Computed values

- bare (010) face of beta-Ga2O3, surface Ga atom (bonded to 3 O, and to Cl of the adsorbate; 0.1 Å above the adsorbate-free surface's top heavy atom; Ga-O 1.77 to 1.91 Å, Ga-adsorbate Cl 2.31 Å; one of 2 alike) beside reacted HfCl4 (split into Cl3Hf (on Ga and O) and Cl (on Ga)), surface coverage 0.73 nm⁻²: PBEsol ΔSCF on r²SCAN+rVV10 geometries (remark: its lab check passed, but had no case like this; the surface is metastable, as it has a lower form; its calibration, in a metal, may not carry over; other products may be lower) Ga 2p3/2 binding energy (referenced to the vacuum level of the adsorbate-free surface, calibrated to one measured line) 1123.03 eV